First-principles data

According to PBEsol, P substituting for Si at the (103)[010] symmetric tilt grain boundary in C11b MoSi2 (one solute atom per 0.99 nm²) (remark: not checked against measurements) has a ΔE_seg for the lowest-energy segregation site, bulk MoSi2 substitutional reference (negative = attractive) of 0.05 eV.